DFT results

When Tl2HfBr2I4 (space group C2/m, monoclinic) is calculated with r²SCAN, the computed minimum direct band gap is 2.455 eV. When ordered Hg0.75Zn0.25Se (space group R3m, rhombohedral) (-1% (11-20) biaxial strain) is calculated with Stillinger-Weber (force field), the volume is 26.3 Å³ per atom. We ran r2SCAN+SOC on CsNa2SbSeS3 (space group Cm, monoclinic) and found that its formation enthalpy is -1.01 eV per atom. When Zr2TiCu (space group P4/mmm, tetragonal) (+1% (100) biaxial strain) is calculated with HSE, the lowest zone-center optical phonon frequency (negative if imaginary) is 116.6 1/cm. When B2 MnRh is calculated with LDA (VWN) (remark: not the ground state), the net magnetic moment μ is 0.00 μB per atom. When Sr2K2AsPO8 (space group Amm2, orthorhombic) is calculated with GGA-PBEsol (remark: doubtful), the orientationally averaged effective hole mass (harmonic average) is 5.187 m_0. When CH5NO2 (space group Pc) is calculated with HSE06+D3(BJ), the volume is 9.0 Å³ per atom. We ran r2SCAN+SOC on RhPt2Al4 (space group R-3m, rhombohedral) and found that its volume is 15.0 Å³ per atom. When Rb2CaCdAs2 (space group P-4m2) is calculated with GGA-PBEsol, the formation enthalpy is -0.67 eV per atom. We ran HSE on In3BAsSb3 (space group R3m, rhombohedral) and found that its volume is 29.0 Å³ per atom. When L11 PdPt is calculated with HSE, the D(E) averaged from about 0.2 eV below to about 0.2 eV above E_F is 1.190 states/eV per atom and the ⟨v_F⟩ is 4.662 10⁵ m/s. We ran vdW-DF-cx on HfSn3Se8 (space group P-3m1) (remark: doubtful: it includes the strain energy of another functional's geometry) and found that its formation enthalpy is -0.60 eV per atom.